GeO2 on Ge(001), O atom (bonded to 2 Ge at 1.74 to 1.77 Å with an angle of 129°; 4.2 Å from the defect's centre; at the interface) at a Ge dangling bond (backed by three Ge) (charge -1; 1.1 Å into the Ge from the interface) in a stack; r²SCAN ΔSCF on HSE06 geometries (remark: atoms' shifts narrowly missed their lab check; one small model of the interface); O 1s BE shift vs. the same atom without the defect -0.25 eV
bare Pt(111), surface Pt atom (bonded to 9 Pt, and to Ti of the adsorbate; level with the adsorbate-free surface's top heavy atom; one of 2 alike) beside the adsorbed product of the step TiCl3* → TiCl2* + Cl* (earlier: TiCl4 dissociates at its bond to Cl), coverage 0.94 per nm²; RPBE ΔSCF on r²SCAN+rVV10 geometries (remark: its lab check passed, but had no case like this; the program warned about the relaxation's electronic state; the product may have lower forms); Pt 4f7/2 core-level binding energy (CLBE, Fermi-level reference, aligned to one measured peak) 70.72 eV; Pt 4f7/2 chemical shift referenced to the substrate's own Pt 4f7/2 line -0.34 eV
zinc blende ZnSe, Pb_Zn, ground-state structure at each charge state q; HSE06 (remark: not checked against measurements); formation energy relative to the unstrained crystal at -1.5% hydrostatic volume strain, defect charge 0 158 meV; formation energy relative to the unstrained crystal at +1.5% hydrostatic volume strain, defect charge 0 -153 meV; ΔE_form (-2% biaxial strain, (001) plane, q = 0) 168 meV; ΔE_form (+2% biaxial strain, (001) plane, q = 0) -182 meV; change in defect formation energy at -1% strain under uniaxial stress along [110], charge state 0 40 meV; change in defect formation energy at +1% strain under uniaxial stress along [110], charge state 0 -48 meV
single adatom of Cu at a step of type A (square microfacet) on Mg(0001); transition-state theory on PBEsol with r²SCAN+rVV10's prefactor (remark: the same calculation in r2SCAN+rVV10 missed its lab check on barriers; the adatom is metastable, as it's lower once it enters or rearranges the surface; the prefactor is assumed, and may be tenfold off; only a scale, as the barrier is under 3 kT); Γex per path for step descent at 25 °C 3.7e+11 s⁻¹; Γex per path for step descent at 100 °C 4.7e+11 s⁻¹; Γex per path for step descent at 250 °C 6.1e+11 s⁻¹; Γex per path for step descent at 400 °C 7.1e+11 s⁻¹